Simulation summary

BrCdS2Sb (C2/m, no. 12) was studied in DFT (PBE), where its average distance between Sb and its 5 nearest neighbours equals 2.755 Å.

Within DFT (PBE), Bi2Li4NbO12Sb (Imm2, no. 44) is found to have an average distance between Sb and its 5 nearest neighbours of 1.990 Å.

Within DFT (PBEsol), NbO10Sb2V (Pm, no. 6) is found to have an average distance between Sb and its 5 nearest neighbours of 1.948 Å.